First-principles data

RbCdInBr$_6$ (space group P312)
functional: PET-OMAD-S (machine-learned potential)
formation energy: -1.2 eV per atom

RhPt$_3$ (space group Pmmm)
functional: HSE06
remark: doubtful: it includes the strain energy of another functional's geometry
formation energy: 0.0 eV per atom

BaIrRhO6 (space group P312)
functional: r²SCAN
formation energy: -1.4 eV per atom

Pd$_2$CuAl (space group I4/mmm)
functional: LDA
formation energy: -0.7 eV per atom

Na$_3$Ag$_3$SbAs (space group R3m)
functional: PBEsol
formation energy: -0.2 eV per atom

Ag$_3$In (space group I4/mmm)
functional: MS-PBEl
formation energy: -0.1 eV per atom

Mg$_2$SiSeS$_3$ (space group P1)
functional: HSE06
formation energy: -1.1 eV per atom

NbNiCo$_4$ (space group F$\bar{4}$3m)
functional: SOGGA
formation energy: -0.1 eV per atom

Mg$_6$ZnGa (space group Pm$\bar{3}$)
functional: PET-OMAD-S (machine-learned potential)
formation energy: 0.0 eV per atom

LaS$_2$ (space group C2/m)
functional: PBEsol
formation energy: -1.9 eV per atom
experimental value: LaS2 (phase not stated): formation enthalpy = -2.144 eV/atom (298 K)

Fe$_5$Ir (space group C2/m)
functional: HSE06
formation energy: -0.2 eV per atom

HfSnPt$_2$Se$_8$ (space group P2/m)
functional: r²SCAN+D3(BJ)
formation energy: -0.7 eV per atom

ZnNS$_3$ (space group C2/m)
functional: HSE06+D3(BJ)
formation energy: 0.1 eV per atom

Bi$_3$AsS$_6$ (space group R3m)
functional: rVV10
formation energy: -0.4 eV per atom

Sr$_2$LaTaSe$_6$ (space group R$\bar{3}$)
functional: PBEsol
formation energy: -1.5 eV per atom

TaRhRu (space group P6$_3$/mmc)
functional: PBEsol
formation energy: -0.3 eV per atom

Sc3Ag2Al (space group P-3m1)
functional: GAM
remark: doubtful: it includes the strain energy of another functional's geometry
formation energy: -0.1 eV per atom

BaCa (space group P63/mmc)
functional: PBEsol
formation energy: 0.0 eV per atom

CaCu$_2$As$_2$ (space group P$\bar{3}$m1)
functional: r²SCAN
formation energy: -0.5 eV per atom

In$_4$GaN$_2$Sb$_3$ (space group R3m)
functional: TM
remark: doubtful: it includes the strain energy of another functional's geometry
formation energy: 0.3 eV per atom

AlPO4 (space group I-4)
functional: LDA
formation energy: -2.9 eV per atom
experimental value: AlPO4 (phase not stated): formation enthalpy = -1733 kJ/mol, or -2.994 eV/atom (298 K)

SrMgNiGa (space group R3m)
functional: PBEsol
formation energy: -0.2 eV per atom

AgCaScF6 (space group P3)
functional: PBEsol
formation energy: -3.2 eV per atom

Ta$_2$Cr$_3$Mn (space group R$\bar{3}$m)
functional: PBEsol
formation energy: -0.1 eV per atom

Sc2TaPt3 (space group Immm)
functional: AM05
remark: doubtful: it includes the strain energy of another functional's geometry
formation energy: -0.9 eV per atom

AuCdI$_3$ (space group C2/m)
functional: SevenNet-0+D3(BJ) (machine-learned potential)
remark: doubtful: it relaxed to a cell whose proportions differ from the given one's by over 8%
formation energy: -0.6 eV per atom

Sn$_3$GeSi (space group R3m)
functional: r²SCAN
formation energy: 0.1 eV per atom

Na$_2$MoOF$_5$ (space group I4mm)
functional: HSE06
formation energy: -2.6 eV per atom

MgZn$_3$Zr$_4$Bi$_4$ (space group I4mm)
functional: HSE06
formation energy: -0.4 eV per atom

TiSnS$_2$Se$_2$ (space group P$\bar{3}$m1)
functional: r²SCAN+D3(BJ)
formation energy: -0.9 eV per atom

Mn2OsAl3 (space group P4/mmm)
functional: r²SCAN
remark: doubtful
formation energy: -0.4 eV per atom

Al$_5$As$_2$Bi$_3$ (space group R3m)
functional: PET-OMat-S (machine-learned potential)
formation energy: -0.1 eV per atom